Simulation summary

compound, symmetry, case, method, remark, result
"aqueous conversion of [NbO(C6H5O2)(OH)2(H2O)] (distorted octahedral, singlet, ligand bound by 1 phenolic O and 1 phenolic OH, protonated at coordinated phenolic O) to [Nb(C6H4O2)(OH)3(H2O)] (octahedral, singlet, ligand bound by 2 phenolic O)", -, "balanced by liquid water; ligand, in any protonation state: catecholate", ωB97M-V/SMD//B3LYP-D4 with no outer waters, not checked against measurements, ΔG° at 25 °C -7.1 kJ/mol
rutile-structured TiO2 with 2 aluminum substituted for titanium and 1 missing oxygen atom per 24 formula units, -, "lowest arrangement found, stress-free, space group Amm2", r2SCAN+rVV10, not checked against measurements, average length of the bonds to aluminum 1.912 Å; min. Al bond length 1.869 Å; effective coordination number (ECN) of aluminum 6; largest aluminum shift from the ideal position 0.05 Å; average length of the bonds to titanium 1.941 Å; min. Ti bond length 1.751 Å
gas-phase ion-pair dissociation e⁻ + IrH(CO) → Ir(CO)⁺ + H⁻ + e⁻, -, -, B2GP-PLYP-D3(BJ)//ωB97X-D3(BJ), "not checked against measurements; includes a large, rough spin-orbit shift", 0 K thermochemical threshold energy 10.95 eV
surface reaction CHCHCHCH(CH)O* + O* ⟶ CHCHCHCH(C)O* + OH* on the Mo(111) slab, -, -, rev-vdW-DF2, -, "C-H bond length in the transition state (breaking bond) 1.49 Å; H-O bond length in the transition state (forming bond) 1.31 Å; ν‡ (magnitude of the imaginary frequency, fixed slab) 1543 cm^-1; Q_ads^TS (Bader, net) -3.11 e; ZPE(TS) − ZPE(reactant state) -0.10 eV"
gas-phase dissociative electron attachment e⁻ + nOctSH → CH3CH2CH2CH2CH2CH2CH2CHSH⁻ + H, -, parent molecule: 1-octanethiol, r2SCAN-D4//ωB97X-D3(BJ), not checked against measurements, 0 K thermochemical threshold energy 3.21 eV
"free-standing (001)-oriented anatase TiO2 film (I41/amd, 6 cation layers thick)", -, "2×2 surface unit cell, area 57 Å², H2O adsorbed on both sides, 3 on each", one-shot HSE06 on r2SCAN+rVV10 orbitals and geometries, not checked against measurements; these methods wrongly put other TiO2 phases below rutile, "excess energy over bulk rutile (space group P42/mnm) and isolated H2O at 0 K -26.5 meV per cation; E_bulk(parent crystal) − E_bulk(rutile, P42/mnm) -90.5 meV per cation"
Sc5Ge3, "P63/mcm, No. 193", structure optimized with r2SCAN, hybrid DFT (HSE06), -, areal ballistic conductance for transport normal to the (0001) plane 0.235 ×10¹⁵ S/m²; areal ballistic conductance for transport normal to the (10-10) plane 0.188 ×10¹⁵ S/m²; areal ballistic conductance for transport normal to the (11-20) plane 0.187 ×10¹⁵ S/m²; areal ballistic conductance for transport normal to the (10-11) plane 0.226 ×10¹⁵ S/m²
"monoclinic (P21/c) HfO2 with Zr on 50% of the cation sites, with the dopants filling adjacent cation planes in turn, normal to the polar phase's b axis", -, "stress-free, Hf16Zr16O64 cell", HSE06 on r2SCAN+rVV10 geometries, not checked against measurements, "E_HOMO − E_HOMO(polar Pca2_1 phase), anion-aligned 0.02 eV; CBO with respect to the polar Pca21 phase, aligned at the anions -0.34 eV"